{"compound": "wurtzite GaN with Ca on 25% of the cation sites and Sn on 25% of the cation sites", "system": "stress-free, one quasi-random Ga24Ca12Sn12N48 cell, lowest unconstrained path found for polarization reversal in 48 formula units", "method": "r2SCAN+rVV10", "V‡ per cation site [Å^3]": 27.61, "lattice parameter ratio c/a of the transition-state structure": 1.563, "calculated band-gap energy (at the transition state) [eV]": 0.51}
{"compound": "substoichiometric polar Pca2_1 Hf₀.₅Zr₀.₅O₂ with uncompensated oxygen vacancies occupying 1.56% of the O sublattice", "system": "(111) film, +2% biaxial strain, Hf₁₆Zr₁₆O₆₃ SQS cell, homogeneous polarization switching via the tetragonal phase", "method": "r2SCAN+rVV10", "V‡ per cation site [Å^3]": 34.02, "calculated band-gap energy (at the transition state) [eV]": 1.73}
{"compound": "orthorhombic Pca2₁ Hf₀.₅Zr₀.₅O₂", "system": "uniform cation-plane-crossing switching path through Pbcm (oxygen crosses), (101) film, ε_biax = -2%, one quasirandom Hf₁₆Zr₁₆O₆₄ cell", "method": "r2SCAN+rVV10", "V‡ per cation site [Å^3]": 32.18, "calculated band-gap energy (at the transition state) [eV]": 4.68}
{"compound": "Ca,Ta-codoped polar orthorhombic HfO₂ (Pca2₁) with 6.25% Ca and 12.5% Ta on the cation sites", "system": "no applied stress, one quasirandom Hf₂₆Ta₄Ca₂O₆₄ supercell, single-domain homogeneous reversal by way of the T phase (P4_2/nmc)", "method": "r2SCAN+rVV10", "V‡ per cation site [Å^3]": 33.24, "calculated band-gap energy (at the transition state) [eV]": 4.11}
{"compound": "wurtzite AlN doped with 33.3% Y on the cation sites", "system": "(0001) film, +2% biaxial strain, Al₃₂Y₁₆N₄₈ SQS cell, homogeneous polarization switching via the h-BN-like structure", "method": "r2SCAN+rVV10", "V‡ per cation site [Å^3]": 23.91, "lattice parameter ratio c/a of the transition-state structure": 1.389, "calculated band-gap energy (at the transition state) [eV]": 1.86}
{"compound": "layered hexagonal (held flat) GaN with Be on 8.33% of the cation sites and Si on 8.33% of the cation sites", "system": "stress-free, one quasi-random Ga40Be4Si4N48 cell", "method": "r2SCAN+rVV10", "cell volume divided by the number of cation sites [Å^3]": 21.33, "c/a": 1.454}
{"compound": "rock-salt AlN co-doped with 12.5 at.% Sr and 12.5 at.% Ti (cation basis)", "system": "fully relaxed Al₃₆Sr₆Ti₆N₄₈ supercell, one special quasi-random structure", "method": "r2SCAN+rVV10", "cell volume divided by the number of cation sites [Å^3]": 20.11}
{"compound": "polar orthorhombic (Pca21) HfO2 with Ti on 6.25% of the cation sites", "system": "(001) film at +1% biaxial strain, one quasi-random Hf30Ti2O64 cell, lowest unconstrained path found for polarization reversal in 32 formula units", "method": "r2SCAN+rVV10", "remark": "the saddle is unconfirmed", "V‡ per cation site [Å^3]": 33.72, "calculated band-gap energy (at the transition state) [eV]": 3.50}
{"compound": "La,V-codoped polar orthorhombic HfO₂ (Pca2₁) with 6.25% La and 6.25% V on the cation sites", "system": "no applied stress, one quasirandom Hf₂₈La₂V₂O₆₄ supercell, single-domain homogeneous reversal by way of the T phase (P4_2/nmc)", "method": "r2SCAN+rVV10", "remark": "the tetragonal structure is distorted", "V‡ per cation site [Å^3]": 34.13, "calculated band-gap energy (at the transition state) [eV]": 2.42}
{"compound": "polar orthorhombic (Pca21) Hf₀.₅Zr₀.₅O₂ with Be on 3.12% of the cation sites and compensating vacancies on 1.56% of the O sites", "system": "on a (001) polar-phase template at -2% epitaxial strain, in its own energetically favored orientation, one Zr₁₆Hf₁₅BeO₆₃ quasirandom configuration", "method": "r2SCAN+rVV10", "cell volume divided by the number of cation sites [Å^3]": 33.42, "mean in-plane stress (tensile positive) [GPa]": -1.5}
{"compound": "polar orthorhombic (Pca21) HfO2 with S on 3.12% of the anion sites", "system": "stress-free, Hf32O62S2 cell, uniform polarization reversal with the polar and spacer layers swapping roles", "method": "r2SCAN+rVV10", "V‡ per cation site [Å^3]": 35.47, "calculated band-gap energy (at the transition state) [eV]": 3.51}
{"compound": "polar orthorhombic (Pca21) Hf0.5Zr0.5O2 with Ca on 6.25% of the cation sites and compensating vacancies on 3.12% of the O sites", "system": "(001) film at +2% biaxial strain, one quasi-random Hf15Zr15Ca2O62 cell, uniform polarization reversal with the polar and spacer layers swapping roles", "method": "r2SCAN+rVV10", "V‡ per cation site [Å^3]": 34.90, "calculated band-gap energy (at the transition state) [eV]": 3.96}
{"compound": "Ga and Y co-doped wurtzite AlN (8.33% and 8.33% of cation sites, respectively)", "system": "zero stress, one Al₄₀Ga₄Y₄N₄₈ SQS supercell, best unconstrained minimum-energy path found for switching 48 f.u.", "method": "r2SCAN+rVV10", "V‡ per cation site [Å^3]": 22.39, "lattice parameter ratio c/a of the transition-state structure": 1.614, "calculated band-gap energy (at the transition state) [eV]": 3.63}
{"compound": "polar orthorhombic (Pca21) ZrO₂ with In on 6.25% of the cation sites and compensating vacancies on 1.56% of the O sites", "system": "(001) film biaxially strained by 0%, one Zr₃₀In₂O₆₃ SQS, P reversal in 32 f.u., lowest path found, path unconstrained", "method": "r2SCAN+rVV10", "V‡ per cation site [Å^3]": 34.08, "calculated band-gap energy (at the transition state) [eV]": 3.94}
{"compound": "ZnO, layered hexagonal, buckling suppressed by constraint, Cd dopant on 8.33% of cation sites", "system": "film constrained in plane to the (0001) net of the wurtzite phase, equibiaxial strain +1%, alloy modeled by one Zn₄₄Cd₄O₄₈ SQS", "method": "r2SCAN+rVV10", "cell volume divided by the number of cation sites [Å^3]": 22.44, "c/a": 1.456, "mean in-plane stress (tensile positive) [GPa]": -15.6}
{"compound": "non-polar orthorhombic Hf₀.₇₅Zr₀.₂₅O₂ (space group Pbcn) doped with 6.25 cat.% Ga and charge-balanced by oxygen vacancies on 1.56% of oxygen sites", "system": "fully relaxed Hf₂₃Zr₇Ga₂O₆₃ supercell, one special quasi-random structure", "method": "r2SCAN+rVV10", "cell volume divided by the number of cation sites [Å^3]": 36.02}
{"compound": "zinc-blende phase of AlN in which silicon substitutes for 2.08% of the cations and carbon for 2.08% of the anions", "system": "fully relaxed Al₄₇SiCN₄₇ supercell, one special quasi-random structure", "method": "r2SCAN+rVV10", "cell volume divided by the number of cation sites [Å^3]": 20.80}
{"compound": "Mg and Sn co-doped wurtzite GaN (8.33% and 8.33% of cation sites, respectively)", "system": "zero stress, one Ga₄₀Mg₄Sn₄N₄₈ SQS supercell, best unconstrained minimum-energy path found for switching 48 f.u.", "method": "r2SCAN+rVV10", "V‡ per cation site [Å^3]": 23.97, "lattice parameter ratio c/a of the transition-state structure": 1.638, "calculated band-gap energy (at the transition state) [eV]": 1.63}